First-principles data

Q: What does HSE06 hybrid DFT give for NbCo4Al3 [P4/mmm]?
A: The calculated band gap is 0.00 eV.

Task: estimate the HSE12s result for Sc3CoGa3Ge2 [P-62m] (uniaxial [1-100] strain of +0.75%).
Answer: calculated band gap 0.00 eV

Q: What does rev-vdW-DF2 give for TeSO4 [C2/c] (external pressure of 8 GPa)?
A: The calculated band gap is 2.29 eV.

Task: estimate the LAK result for δ-AuSn (+1.5% [0001] uniaxial strain, lateral dimensions fixed).
Answer: calculated band gap 0.00 eV
In the lab, unstrained AuSn (B8_1, P63/mmc) shows a band gap of 0 eV (a metal, no gap).